{"compound": "AgAu2Mg2", "space_group": "P4/mbm, No. 127", "method": "r2SCAN-L", "D(E) averaged from about 0.2 eV below to about 0.2 eV above EF [states/eV per atom]": 0.327}
{"compound": "(110) TiHf4N5 surface", "space_group": "I4/m, No. 87", "system": "14.9 Å thin film", "method": "r2SCAN+D3(BJ)", "D(E) averaged from about 0.2 eV below to about 0.2 eV above EF [states/eV per atom]": 0.405}
{"compound": "(100) ZnPt2ScLa surface", "space_group": "I-4m2, No. 119", "system": "8.1 Å thin film", "method": "HSEsol", "D(E) averaged from about 0.2 eV below to about 0.2 eV above EF [states/eV per atom]": 0.530}
{"compound": "MgSc3Ni2", "space_group": "P4/mmm", "system": "(110) surface, 6.7 Å film", "method": "PBEsol", "remark": "doubtful", "D(E) averaged from about 0.2 eV below to about 0.2 eV above EF [states/eV per atom]": 0.788}